Ba₃CaSr₃ (No. 176); vdW-DF-cx (remark: doubtful: it includes the strain energy of another functional's geometry); heat of formation 0.16 eV/atom
Al₃CuGe₂InMg₂ (No. 38); PET-OMat-S (machine-learned potential); heat of formation -0.08 eV/atom
CuFe₂Zr₂ (No. 15); hybrid DFT (HSE06) (remark: doubtful: it includes the strain energy of another functional's geometry); heat of formation 0.50 eV/atom
Ti4AgZn (P4/mmm); BEEF-vdW (remark: doubtful: it includes the strain energy of another functional's geometry); heat of formation -0.08 eV/atom
Fe2Si (P-62m); hybrid DFT (HSE06) (remark: doubtful: it includes the strain energy of another functional's geometry); heat of formation -0.11 eV/atom [observed: Fe2Si (phase not stated): formation enthalpy = -77.9 kJ/mol]
BeCd₄S₅ (No. 82); DFT (PBEsol); heat of formation -0.71 eV/atom
Au₂BaOSr₃ (No. 71); DFT (r2SCAN); heat of formation -1.23 eV/atom
Na2H6PtO6 (P-3); MACE-MPA-0 (machine-learned potential) (remark: doubtful: it includes the strain energy of another functional's geometry); heat of formation -1.25 eV/atom